compound	space group	system	theory	remark	result
trigonal rubidium lead thallium bromide RbPbTlBr<sub>6</sub>	P312	+0.75% (11-20) biaxial strain	PET-OMAD-S (machine-learned potential)	-	mean atomic volume 39.4 Å^3/atom
cubic intermetallic NbIrCu<sub>4</sub>	F-43m	-	r2SCAN+SOC	-	ΔH<sub>f</sub> -0.16 eV per atom
cubic intermetallic Ti<sub>5</sub>Rh<sub>3</sub>	Im-3m	-	GGA-PBEsol	-	near-Fermi-level density of states (DOS, window half-width ≈ 0.2 eV) 1.098 states/eV per atom; polycrystalline shear modulus in the Voigt-Reuss-Hill approximation 52.22 GPa; Hill Young's modulus E<sub>H</sub> 143.2 GPa; second-order elastic constant C<sub>11</sub> 247.9 GPa; second-order elastic constant C<sub>12</sub> 154.4 GPa; second-order elastic constant C<sub>44</sub> 56.20 GPa
monoclinic YLu<sub>3</sub>Sb<sub>2</sub>Se<sub>2</sub>	Cm	-	GGA-PBEsol	without LO-TO splitting	highest optical phonon frequency at Γ 188 cm⁻¹
CuAu-ordered GaAlAs<sub>2</sub>	-	-2.25% (100) biaxial strain	PET-OMat-S (machine-learned potential)	-	strain-induced change in total energy 10.30 meV/atom; mean in-plane stress (negative in compression) -3.159 GPa
Al4Te4BrClI2	P1	-	r2SCAN+D3(BJ)-ATM	-	ΔH<sub>f</sub> -0.89 eV per atom
SnS	Pnma	+1.2% uniaxial strain along [001]	optB86b-vdW	-	strain-induced change in total energy 0.238 meV/atom; uniaxial stress (+ tensile, − compressive) 0.279 GPa
zircon gadolinium vanadate	-	-	LDA+U	-	largest local magnetic moment (spin contribution) 6.859 μ_B
hexagonal tantalum niobium nitride TaNb<sub>2</sub>N<sub>3</sub>	P-62c	-	PET-OMat-S (machine-learned potential)	-	largest normal-mode wavenumber at the simulation cell's Brillouin-zone center 669.3 cm⁻¹; mixing enthalpy with respect to P-62m TaN and P-62m NbN -9.185 meV/atom
rhombohedral aluminum gallium arsenide AlGa<sub>4</sub>As<sub>5</sub>	R3m	-	PET-OMat-S (machine-learned potential)	-	mean atomic volume 23.8 Å^3/atom
monoclinic BaSe<sub>2</sub>Te	Cc	-	DFT-LDA	doubtful: it relaxed to a cell whose proportions differ from the given one's by over 8%	mean atomic volume 32.5 Å^3/atom
tetragonal CaMg<sub>2</sub>NBi	P4/mmm	-	MN15	-	calculated band-gap energy 1.65 eV
tetragonal francium sodium tantalum oxide FrNa<sub>2</sub>TaO<sub>4</sub>	I-42m	-	MS1	doubtful	hole conductivity effective mass (directional harmonic mean) 1.834 m0
cubic titanium disulfide	-	-	r2SCAN meta-GGA	-	lowest q = 0 optical phonon frequency ν<sub>opt</sub> (minus sign if imaginary) -58.43 cm⁻¹
CaZrSb	P4/nmm	-	HSE06 hybrid DFT	-	near-Fermi-level density of states (DOS, window half-width ≈ 0.2 eV) 0.240 states/eV per atom
trigonal intermetallic TiRhZn	P-3m1	-	GGA-PBEsol	-	ρλ figure of merit for basal-plane transport 16.86 10⁻¹⁶ Ω m²; ρλ along the c-axis 23.27 10⁻¹⁶ Ω m²; Poisson's ratio (Hill) 0.378; longitudinal sound velocity v<sub>l</sub> (polycrystalline) 5.307 km/s; transverse acoustic velocity v<sub>T</sub> in polycrystalline form 2.353 km/s; θ<sub>D</sub> from the mean sound velocity 326.8 K
tetragonal beryllium magnesium tin phosphide BeMgSn<sub>2</sub>P<sub>4</sub>	I-42m	-	TASK	-	CBM effective mass 0.18 m0
rhombohedral intermetallic Hf<sub>3</sub>Bi<sub>2</sub>	R-3m	-	r2SCAN meta-GGA	-	ρ<sub>calc</sub> 12.64 g/cm3; ⟨d<sub>NN</sub>⟩ 3.051 Å; cell length a 6.293 Å; cell length c 21.91 Å; mean distance d<sub>avg</sub> of the 11 nearest atoms from the Hf site 3.119 Å
rhombohedral GeSbSe<sub>3</sub>	R-3	+0.5% uniaxial strain parallel to [1-100]	rVV10	-	mean atomic volume 27.7 Å^3/atom
tetragonal barium aluminum gallium telluride BaAlGaTe<sub>4</sub>	P-42m	-	PET-OMAD-S (machine-learned potential)	-	bulk modulus K 24 GPa
tetragonal intermetallic TaIrCoNi	I-4m2	-	PBEsol+SOC	-	total magnetic moment per atom 0.25 μ_B/atom
orthorhombic intermetallic Ca<sub>2</sub>RhCuGa	Imm2	-	MACE-MPA-0 (machine-learned potential)	-	mean atomic volume 21.0 Å^3/atom
orthorhombic magnesium cadmium oxide MgCd<sub>3</sub>O<sub>4</sub>	Pmmm	-	WC	-	near-Fermi-level density of states (DOS, window half-width ≈ 0.2 eV) 0.087 states/eV per atom
monoclinic GeSbF<sub>5</sub>	C2/c	-	GGA-PBEsol	-	θ<sub>D</sub> from the mean sound velocity 218.8 K